Simulation summary

Q: What does GGA-PBEsol give for Ag substituting for Ta in D022 TaAl3 [I4/mmm] (1 in 9)?
A: The ΔE<sub>sub</sub> is 1.89 eV.

Task: estimate the PET-OMat-S (machine-learned potential) result for Mg<sub>2</sub>RhAl<sub>3</sub> [R-3m].
Answer: G<sub>H</sub> 54.74 GPa, isotropic Young's modulus in the Voigt–Reuss–Hill (VRH) scheme 137.9 GPa, second-order elastic constant C<sub>11</sub> 155.4 GPa, second-order elastic constant C<sub>12</sub> 58.08 GPa, second-order elastic constant C<sub>13</sub> 55.89 GPa and second-order elastic constant C<sub>33</sub> 218.9 GPa

Task: estimate the GW (G0W0@PBEsol) result for the (100) surface of MgLaNO [Pca21] (8.5 Å film).
Answer: calculated minimum direct energy gap 2.902 eV

Q: What does HSE give for ReSTe [F-43m]?
A: The calculated largest energy gap near the Fermi level is 0.544 eV and the calculated HOMO-LUMO gap is 0.544 eV.

Q: What does LDA give for neutral V<sub>Se</sub> (site 6 of 6) in a sheet of SnPt<sub>3</sub>S<sub>2</sub>Se<sub>6</sub> (36-atom supercell, referenced to the pure elements) (remark: doubtful: it includes the strain energy of another functional's geometry)?
A: The defect formation energy is 2.20 eV.

Q: What does mBEEF give for a neutral H interstitial in HfTi3VN5 [Cm] (30-atom cell)?
A: The density of states within about 0.4 eV of the Fermi energy is 0.381 states/eV per atom.

Task: estimate the HISS+SOC result for In<sub>2</sub>Ga<sub>3</sub>P<sub>2</sub>Sb<sub>3</sub> [Cm].
Answer: calculated minimum direct energy gap 0.834 eV

Q: What does GGA-PBEsol give for CSnPb<sub>2</sub> [Pmn2<sub>1</sub>] (remark: doubtful: the cell and its end members may not have kept one structure)?
A: The E<sub>mix</sub> (ref. CPb<sub>3</sub> and CSn<sub>3</sub>, both Pmmn) is 34.16 meV/atom.

Task: estimate the r²SCAN result for Pt substituting for Cu (site 3 of 4) in Mg3Cu8Zn [Cm] (1 in 24).
Answer: density of states within about 0.4 eV of the Fermi energy 0.354 states/eV per atom

Q: What does LDA give for the (1 0 0) surface plane of MgNi<sub>2</sub>P<sub>2</sub> [I4/mmm] (5.7-Å-thick slab)?
A: The E<sub>vac</sub> − E<sub>F</sub> is 4.70 eV.

Task: estimate the GW (G0W0@r2SCAN) result for CdI2-type vanadium(II) bromide (remark: not the ground state).
Answer: calculated bandgap energy 3.83 eV

Task: estimate the BEEF-vdW result for the (1 1 0) surface plane of NbRuCu [I4mm] (4.6-Å-thick slab).
Answer: density of states within about 0.2 eV of the Fermi energy 0.982 states/eV per atom

Task: estimate the r²SCAN result for the (11-20) surface of PbSnSSe [R3m] (8.4 Å film) (remark: doubtful: the cells may differ in a second way, such as a distortion that only some of them made, so their differences needn't come from the stated change).
Answer: calculated minimum direct energy gap 1.238 eV

Task: estimate the EV93 result for V<sub>6</sub>GaN [R-3].
Answer: density of states within about 0.4 eV of the Fermi energy 0.939 states/eV per atom

Q: What does r²SCAN give for Sr<sub>4</sub>Pb<sub>4</sub>SiGe<sub>3</sub> [Pm]?
A: The formation energy from the elements is -0.39 eV per atom.

Q: What does r²SCAN give for Ti substituting for Sc in Ca2ScPd3As4 [P-4m2] (1 in 4)?
A: The lattice parameter a is 4.269 Å, the c is 10.86 Å, the average of the 8 shortest interatomic distances from the doping site is 2.779 Å and the relative change in volume per atom is -0.803 %.